DFT results

* Fe9Pt2Pd (space group P4/mmm): r²SCAN (remark: doubtful: it includes the strain energy of another functional's geometry) formation energy -0.1 eV per atom
* Bi2MnS2Te2, two-dimensional (2D) nanosheet: GGA-PBE cell length a 4.139 Å, nearest-neighbor distance averaged over all atoms 2.831 Å, z_max − z_min of the atomic positions 10.24 Å
* CaHfLiNbO6 (space group No. 216): LDA theoretical smallest direct gap 2.504 eV
* AuGaAl (space group F-43m), +4.5% biaxial strain in the (001) plane: GGA-PBEsol density 8.676 g cm⁻³, nearest-neighbor distance averaged over all atoms 2.639 Å, shortest center-to-vertex distance in the Ga coordination polyhedron 2.639 Å, longest Ga bond length in the first coordination shell 2.639 Å, relative change in the (001) interplanar spacing -5.717 %